Simulation summary

Compound & Space group & Case & Method & Square root of the one-axis MSD of thallium atoms at 298 K calculated with the r²SCAN functional [Å] \\
\hline
Tl2CdSiTe4 & I-42m & element: Tl & r2SCAN+rVV10, harmonic & 0.207 \\